Calculated properties

optB88-vdW predicts that Ba2ZnIn [I4/mmm] has a density of states within about 0.4 eV of the Fermi level of 0.725 states/eV per atom.
rev-vdW-DF2 predicts that orthorhombic LiMgLa<sub>2</sub>Rh<sub>2</sub>Si<sub>4</sub> [#21] has a density of states within about 0.4 eV of the Fermi level of 0.621 states/eV per atom.
PBEsol gives trigonal Ca<sub>3</sub>Ag<sub>2</sub>Zn<sub>2</sub>P<sub>4</sub> [#164] a density of states within about 0.4 eV of the Fermi level of 0.103 states/eV per atom.
PBEsol predicts that SnSi3 [P1] has an onset of strong absorption (10 per μm) of 1.217 eV, a reflectance at 589 nm of 62.93 %, a refractive index at 589 nm of 6.322, an extinction coefficient at 589 nm of 3.822, a refractive index at 193 nm of 0.616 and an extinction coefficient at 193 nm of 2.520.